Computed values

ordered In0.25Al0.75As (P-43m, no. 215), Ga_Al, ordered structure, atoms exchanged with the bulk elements
functional: HSE
remark: not checked against measurements
formation energy with Fermi level in mid gap: 0.36 eV
most stable charge with Fermi level in mid gap: 0.00 e
formation energy with Fermi level at valence band top (charge 0): 0.36 eV